Simulation summary

compound, system, theory, remark, energy change on desorption of the gaseous product [eV]
"a-SiO2 surface, OH coverage 4.1 nm⁻²", "etch step (*O)2Si(OH)2 + HF(g) + HF(g) → (*O)SiF(OH)2 + *OH + HF(g) (HF breaking the Si-O back bond, with a second HF as the proton's relay), four-coordinate silicon site, initial bond distances to oxygen 1.60, 1.63, 1.64 and 1.64 Å, 1.45 nm² cell", rev-vdW-DF2//r²SCAN+rVV10, "not checked against measurements; a better way to the gas may need less; one patch of a glass that a learned potential made; one site of one small amorphous model; the surface is metastable, as it has a lower form", 0.22